{"formula": "SnGe3SSe3", "sg": "Pm, monoclinic", "xc": "DFT-PBEsol", "frequency of the highest optical mode at Γ in the computed cell [cm^-1]": 199.3}
{"formula": "Ti2Hf7Ni9", "sg": "Cm, monoclinic", "xc": "MACE-MPA-0 (machine-learned potential)", "frequency of the highest optical mode at Γ in the computed cell [cm^-1]": 191.6}
{"formula": "Pd2CoGeSb7", "sg": "P1, triclinic", "xc": "PET-OMat-S (machine-learned potential)", "frequency of the highest optical mode at Γ in the computed cell [cm^-1]": 247.6}
{"formula": "In4Au2Cu2AgPd3", "sg": "P3m1, trigonal", "xc": "SevenNet-0 (machine-learned potential)", "frequency of the highest optical mode at Γ in the computed cell [cm^-1]": 155.7}
{"formula": "MgZnHg2STe3", "sg": "Pm", "xc": "MACE-MPA-0 (machine-learned potential)", "frequency of the highest optical mode at Γ in the computed cell [cm^-1]": 285.5, "ΔH_mix relative to MgZn3STe3 (Pm) and MgHg3STe3 (Pm) [meV per atom]": 6.887}
{"formula": "Ca4Ag4Bi3Sb", "sg": "Pm", "xc": "SevenNet-l3i5 (machine-learned potential)", "frequency of the highest optical mode at Γ in the computed cell [cm^-1]": 150.4, "ΔH_mix relative to CaAgSb (Pnma) and CaAgBi (Pnma) [meV per atom]": 0.893}
{"formula": "Al2Ga4P4SbAs", "sg": "Cmmm, orthorhombic", "xc": "SevenNet-l3i5 (machine-learned potential)", "frequency of the highest optical mode at Γ in the computed cell [cm^-1]": 345.3}
{"formula": "Mg3SrC8", "sg": "Cm, monoclinic", "xc": "PET-OMat-S (machine-learned potential)", "frequency of the highest optical mode at Γ in the computed cell [cm^-1]": 1913}
{"formula": "Al2AgCuCo", "sg": "Cmcm, orthorhombic", "xc": "SevenNet-0 (machine-learned potential)", "frequency of the highest optical mode at Γ in the computed cell [cm^-1]": 304.1}
{"formula": "ScGaIn2N4", "sg": "Pm", "xc": "DFT (r2SCAN)", "frequency of the highest optical mode at Γ in the computed cell [cm^-1]": 637.6}
{"formula": "Sn3Te2S4", "case": "2D sheet", "xc": "DFT (r2SCAN)", "frequency of the highest optical mode at Γ in the computed cell [cm^-1]": 320.4}
{"formula": "RuCs2F2IBr3", "sg": "Fmm2, orthorhombic", "xc": "SevenNet-0 (machine-learned potential)", "remark": "doubtful: it relaxed to a cell whose proportions differ from the given one's by over 8%", "frequency of the highest optical mode at Γ in the computed cell [cm^-1]": 528.1, "ΔH_mix relative to Cs2RuF2Br4 (I4/mmm) and Cs2RuF2I4 (I4/mmm) [meV per atom]": -2.694}
{"formula": "Al9NiTi2Pt3", "sg": "R3, rhombohedral", "xc": "EAM (force field)", "frequency of the highest optical mode at Γ in the computed cell [cm^-1]": 314.5}
{"formula": "Cd2PbSn2S5", "sg": "C2/m, monoclinic", "xc": "PET-MAD-S 1.6+D3(BJ) (machine-learned potential)", "frequency of the highest optical mode at Γ in the computed cell [cm^-1]": 252.1}
{"formula": "Pt3TiHf", "sg": "Cmcm, orthorhombic", "xc": "MACE-MPA-0 (machine-learned potential)", "frequency of the highest optical mode at Γ in the computed cell [cm^-1]": 207.6, "ΔH_mix relative to Hf2Pt3 (I4/mmm) and Ti2Pt3 (I4/mmm) [meV per atom]": 2.828}
{"formula": "Cs2CeIBr5", "sg": "Cm", "xc": "SevenNet-l3i5 (machine-learned potential)", "frequency of the highest optical mode at Γ in the computed cell [cm^-1]": 174.1, "ΔH_mix relative to Cs2CeBr6 (P-3m1) and Cs2CeI6 (P-3m1) [meV per atom]": 5.299}
{"formula": "PbZr2SrBa2O9", "sg": "P-3m1, trigonal", "xc": "MACE-MPA-0 (machine-learned potential)", "frequency of the highest optical mode at Γ in the computed cell [cm^-1]": 743.4}
{"formula": "Ta6RhNi", "sg": "Pm-3", "xc": "DFT-PBEsol", "frequency of the highest optical mode at Γ in the computed cell [cm^-1]": 273.7, "polycrystalline Poisson's ratio ν (Hill average)": 0.299, "aggregate compressional wave velocity V_P [km/s]": 4.846, "shear sound speed (polycrystalline) [km/s]": 2.594, "Debye temperature from elastic wave velocities [K]": 340.0}
{"formula": "Na4Br3Cl", "sg": "Pm-3m, cubic", "xc": "DFT-PBEsol", "remark": "doubtful", "frequency of the highest optical mode at Γ in the computed cell [cm^-1]": 165.1}
{"formula": "NiUSr2O6", "sg": "Fm-3m, cubic", "xc": "HISS", "remark": "doubtful", "frequency of the highest optical mode at Γ in the computed cell [cm^-1]": 851.5, "polycrystalline Poisson's ratio ν (Hill average)": 0.320, "aggregate compressional wave velocity V_P [km/s]": 5.590, "shear sound speed (polycrystalline) [km/s]": 2.878, "Debye temperature from elastic wave velocities [K]": 402.9}
{"formula": "Pd2Ni2PtZr", "sg": "Imm2, orthorhombic", "xc": "EAM (force field)", "frequency of the highest optical mode at Γ in the computed cell [cm^-1]": 355.6}
{"formula": "Sr4CaCdPNBi2", "sg": "P4mm, tetragonal", "xc": "SevenNet-l3i5 (machine-learned potential)", "frequency of the highest optical mode at Γ in the computed cell [cm^-1]": 483.7}
{"formula": "Si4SeS3", "sg": "C2, monoclinic", "xc": "vdW-DF2", "frequency of the highest optical mode at Γ in the computed cell [cm^-1]": 511.3, "ΔH_mix relative to SiS (C2/m) and SiSe (C2/m) [meV per atom]": 1.652}
{"formula": "Ca6Sc2N2BiSb3", "sg": "C2, monoclinic", "xc": "PET-OMat-S (machine-learned potential)", "frequency of the highest optical mode at Γ in the computed cell [cm^-1]": 476.1, "ΔH_mix relative to Ca3ScNSb2 (Immm) and Ca3ScNBi2 (Immm) [meV per atom]": 0.975}
{"formula": "Ag2RbCsBr6", "sg": "I-4m2, tetragonal", "xc": "PET-OMat-S (machine-learned potential)", "frequency of the highest optical mode at Γ in the computed cell [cm^-1]": 208.7, "ΔH_mix relative to RbAgBr3 (I4/m) and CsAgBr3 (I4/m) [meV per atom]": 2.077}
{"formula": "Bi3AsSe3O4", "sg": "Amm2, orthorhombic", "xc": "SevenNet-l3i5 (machine-learned potential)", "frequency of the highest optical mode at Γ in the computed cell [cm^-1]": 453.3}
{"formula": "K2SBr5Cl", "sg": "I4mm, tetragonal", "xc": "PET-MAD-S 1.6+D3(BJ) (machine-learned potential)", "frequency of the highest optical mode at Γ in the computed cell [cm^-1]": 329.5}
{"formula": "GaLa2Ag3O6", "sg": "C2/m, monoclinic", "xc": "SevenNet-0 (machine-learned potential)", "frequency of the highest optical mode at Γ in the computed cell [cm^-1]": 582.4}
{"formula": "Fr2SbAs2", "sg": "C2/m, monoclinic", "xc": "PET-MAD-S 1.6 (machine-learned potential)", "frequency of the highest optical mode at Γ in the computed cell [cm^-1]": 261.5, "ΔH_mix relative to Fr2Sb3 (Fmmm) and Fr2As3 (Fmmm) [meV per atom]": 12.70}
{"formula": "BaSrPd2Pb6", "sg": "Amm2", "xc": "MACE-MPA-0 (machine-learned potential)", "frequency of the highest optical mode at Γ in the computed cell [cm^-1]": 135.0, "ΔH_mix relative to SrPdPb3 (I4mm) and BaPdPb3 (I4mm) [meV per atom]": 0.560}
{"formula": "PtFeCa2Sr2O8", "sg": "Amm2, orthorhombic", "xc": "CHGNet 0.3.0 (machine-learned potential)", "frequency of the highest optical mode at Γ in the computed cell [cm^-1]": 627.4}
{"formula": "Al6IrCuCo6Ag2", "sg": "I4mm, tetragonal", "xc": "SevenNet-l3i5 (machine-learned potential)", "remark": "doubtful: it relaxed to a cell whose proportions differ from the given one's by over 8%", "frequency of the highest optical mode at Γ in the computed cell [cm^-1]": 370.0, "ΔH_mix relative to AgCo3CuAl3 (P4mm) and AgCo3IrAl3 (P4mm) [meV per atom]": 3.869}